Simulation summary

At the r²SCAN+rVV10 with independent particles and HSE06's gap, where absorption reaches 1 per μm level, K2P2S6 (Immm, No. 71) shows a photon energy at α = 1 × 10⁴ cm⁻¹ of 2.91 eV. According to r2SCAN meta-GGA, BaAuSi (barium gold silicide) (Immm, No. 71) has a ΔE_f of -0.68 eV/atom.